{"formula": "thermal atomic layer deposition of TaSi2 from sequential pulses of Ta((CH3)3CN)(N(CH3)2)3 and SiH2I2 on the Si-terminated TaSi2(10-12) surface", "case": "doses: 10 Pa for 2 s then 100 Pa for 10 s, with 5 s purges", "xc": "a mean-field microkinetic model on optB88-vdW//rev-vdW-DF2 (worse than guessing on published processes)", "remark": "this model missed its lab check; growth from the precursor alone may be false; the model has no sink for the precursor's carbon, so any that stays limits growth; some by-products' volatility is assumed; saturation is unsure, as dense layers rebuild the surface; no growth of TaSi2, with solid Si3N4 favoured; that may be false, as this functional puts deposition too far uphill", "net Si GPC at 100 °C [atoms/nm²]": 0.00, "net Ta GPC at 100 °C [atoms/nm²]": 0.00}
{"formula": "polar orthorhombic (space group No. 29) Hf0.5Zr0.5O2 with Sc on 6.25% of cation sites, compensating V_O on 1.56% and uncompensated V_O on 1.56% of O sites", "case": "zero stress, single Hf15Zr15Sc2O62 SQS, lowest-energy unconstrained switching path found, 32 f.u. reversed", "xc": "LDA", "remark": "not checked against measurements; its saddle is one of uniform reversal; a path that begins at a vacancy wasn't tried", "barrier height for polarization switching [meV per formula unit]": 31.7}